DFT results

ordered Hg0.75Zn0.25Te (I-42m, no. 121), (001) face
functional: r2SCAN+rVV10
surface energy: 0.26 J/m²

ZnSn2SiO5 (P21/c)
functional: r2SCAN+rVV10
formation energy: -1.95 eV per atom

AlB2Ir5Sc2 (Cmmm, no. 65)
functional: r2SCAN
bulk modulus: 232 GPa

Ba2ZnO3 (C2/c)
functional: r2SCAN
formation energy: -2.46 eV per atom

CuAu3Te4 (C2/m), (11-4) surface
functional: r2SCAN+rVV10
surface energy: 0.23 J/m²

Ag2F6Rh (P42/mnm, no. 136)
functional: r2SCAN
volume: 14.8 Å³ per atom

BaGeO2 (P-1, no. 2)
functional: HSE06
calculated least direct gap: 0.50 eV
density: 5.43 g/cm³

Mo4Co3Si5 (Amm2)
functional: r2SCAN
shear modulus: 139 GPa
Young's modulus: 355 GPa